First-principles data

Task: estimate the MACE-MPA-0 (machine-learned potential) result for Ni2AsSb (P-6m2).
Answer: stiffness matrix element C44 52.86 GPa, Poisson's ratio (Voigt–Reuss–Hill average) 0.316, longitudinal wave speed c_L in a polycrystal 4.771 km/s, transverse elastic wave velocity in the polycrystal 2.473 km/s and Θ_D (elastic) 325.9 K

Task: estimate the PET-OMat-S (machine-learned potential) result for intermetallic Hf2MoMnAl2 (No. 38) (+2% biaxial strain in the (010) plane).
Answer: average volume per atom 17 Å3/atom

Q: What does LAK give for ScIn3O6 (R3) (+0.8% biaxial strain in the (0001) plane) (remark: doubtful)?
A: The hole effective mass (harmonic mean over directions) is 2.165 m0.

Task: estimate the GGA-PBEsol result for CdSn2GeO4 (No. 8).
Answer: CBM effective mass 0.82 m0

Q: What does GFN1-xTB (tight binding) give for CdBi4Te7 (P-3m1)?
A: The G_Hill is 19.27 GPa, the Hill-averaged Young's modulus is 53.09 GPa, the stiffness matrix element C11 is 103.2 GPa, the stiffness matrix element C12 is 49.28 GPa, the stiffness matrix element C13 is 65.32 GPa and the stiffness matrix element C33 is 84.63 GPa.

Task: estimate the GGA-PBEsol result for intermetallic FeCoNi2 (No. 25) (-1% biaxial strain in the (001) plane).
Answer: maximum first-shell bond length around cobalt 2.471 Å and strain along the (001) plane normal 1.123 %

Q: What does HSE06@PBE give for PbCdSSe (R3m) (+2% biaxial strain in the (11-20) plane)?
A: The calculated direct band gap is 1.475 eV.

Task: estimate the GGA-PBE result for NaCl-type cerium monophosphide (remark: doubtful).
Answer: density of states N(E) averaged over approximately E_F ± 0.2 eV 2.004 states/eV per atom and spin polarization ratio near the Fermi energy 50.32 %

Q: What does SevenNet-0+D3(BJ) (machine-learned potential) give for lanthanum aluminum oxide (No. 160)?
A: The E_f is -2.5 eV atom⁻¹.
Experimentally, La2Al2O6 (R-3c) has a formation enthalpy of -3588 kJ/mol (298 K).

Q: What does HSE give for a sheet of ZrTiSnSe6 (zirconium titanium tin selenide) (+1.2% biaxial strain in its plane)?
A: The ionization energy is 6.3 eV.

Q: What does GGA-PBEsol give for ordered W0.5Mo0.5N (No. 164) (+2% biaxial strain in the (0001) plane)?
A: The calculated energy band gap is 0.0 eV.

Q: What does GGA-PBE give for TaWSe2Te2 (No. 187) (remark: doubtful: it includes the strain energy of another functional's geometry)?
A: The E_f is -0.4 eV atom⁻¹.

Q: What does GGA-PBE give for ordered Sn0.5Ge0.5P (No. 122)?
A: The density of states N(E) averaged over approximately E_F ± 0.2 eV is 0.153 states/eV per atom.

Q: What does DFT-LDA give for Ni3Sn2Sb2 (nickel tin antimonide) (No. 12) (+3% uniaxial strain along [001])?
A: The density of states N(E) averaged over approximately E_F ± 0.2 eV is 0.408 states/eV per atom, the strain energy per atom is 5.251 meV/atom and the uniaxial tensile stress (negative in compression) is 3.104 GPa.

Task: estimate the rev-vdW-DF2 result for SrCaTa2O6 (strontium calcium tantalum oxide) (No. 38) (on the lattice of SrCaRu2O6).
Answer: density of states N(E) averaged over approximately E_F ± 0.2 eV 0.248 states/eV per atom

Task: estimate the GGA-PBE result for Nb3MoCo8 (P-4m2) (at 3 GPa).
Answer: cell parameter a 4.721 Å, unit-cell parameter c 6.678 Å, ρ 9.438 g/cm³, nearest-neighbor distance averaged over all atoms 2.475 Å, shortest Nb nearest-neighbour distance 2.696 Å and maximum first-shell bond length around niobium 2.937 Å